Calculated properties

PBEsol gives the (110) surface of CoPd2 [Immm] (10.9 Å film) a surface energy of 1.81 J/m2. MACE-MPA-0 (machine-learned potential) predicts that the (112̄0) face of In₃AlN₄ [R3̄m] (film thickness 6.4 Å) has a surface energy of 1.25 J/m2. HSE12s gives the (110) surface of zinc-blende InP [F-43m] (10.4 Å film) (remark: doubtful: it includes the strain energy of another functional's geometry) a surface energy of 0.71 J/m2. Experiment gives it a surface energy of 0.86 J/m² (single crystal, (110) face, indentation bend fracture). SevenNet-l3i5 (machine-learned potential) gives the (10-10) surface of AlSiO3 [P-31m] (8.2 Å film) a surface energy of 1.22 J/m2. HSE06 gives the (010) surface of Cu2SnTe3 [Imm2] (6.4 Å film) (remark: doubtful: it includes the strain energy of another functional's geometry) a surface energy of 0.24 J/m2. PET-OMat-S (machine-learned potential) predicts that the (110) surface of pyrite-type MgTe2 [Pa-3] (12.4 Å film) has a surface energy of 0.39 J/m2. WC predicts that the (001) face of ScPtGe [Pnma] (film thickness 14.8 Å) (remark: doubtful: it includes the strain energy of another functional's geometry) has a surface energy of 1.92 J/m2. HSE06 gives the (100) face of Ba₂YO₃F [P4/nmm] (film thickness 6.5 Å) a surface energy of 0.69 J/m2. PBEsol predicts that the (001) surface of YAgSi [Pnma] (11.9 Å film) has a surface energy of 1.69 J/m2. N12 gives the (010) face of BaCuSn [C2/m] (film thickness 4.4 Å) (remark: doubtful: it includes the strain energy of another functional's geometry) a surface energy of 0.72 J/m2. r2SCAN predicts that the (101̄1) face of Mo₆Ni₇ [R3̄m] (film thickness 4.0 Å) has a surface energy of 2.85 J/m2. r2SCAN gives the (100) face of InAl₄N₅ [I4̄] (film thickness 10.6 Å) a surface energy of 3.61 J/m2.